Compound, Symmetry, System, Functional, Remark, Result
monoclinic Sb4STe5, C2/m, "atomically thin sheet, 2 layers", r²SCAN+D3(BJ), -, EA 4.30 eV
rhombohedral Li2ReO3, R-3c, "neutral Li interstitial (Li_i), 48-atom cell", GGA-PBEsol, doubtful, "near-Fermi-level density of states (DOS, window half-width ≈ 0.4 eV) 0.294 states/eV per atom; spin polarisation of the electronic states near the Fermi level 2.03 %; total spin moment ms of the cell 0.290 μ_B; largest single-site spin moment (m_max) 1.008 μ_B"
monoclinic PbGe3O8, P2, -, HSE, -, calculated E_gap 2.51 eV
LaRhAl11, P-1, "neutral Al vacancy (next to 9 Al, 2 La and 1 Rh), 26-atom cell, from the pure elements", r²SCAN, -, ΔEf 0.70 eV
rhombohedral Cd2Zn2S3Te(11-20), R3m, 10.1 Å film, r²SCAN, -, calculated Eg (direct) 1.700 eV
V2TiO5, Cmcm, "(001) surface, 14.6 Å film", GGA-PBEsol, -, E_vac − EF 3.83 eV
monoclinic K2SrZn2Se2S2, Cm, -, PBEsol+D3(BJ), doubtful: it includes the strain energy of another functional's geometry, formation energy per atom -1.31 eV per atom
tetragonal YTaCo4B4, P4/mmm, "neutral Co-site vacancy (V_Co), 40-atom cell, from the pure elements", r²SCAN+rVV10, doubtful: it includes the strain energy of another functional's geometry, ΔEf 2.85 eV